DFT results

DFT-r2SCAN run on ZnCs2Si (Cmcm, #63) (remark: doubtful: it includes the strain energy of another functional's geometry) finished: formation energy = -0.08 eV per atom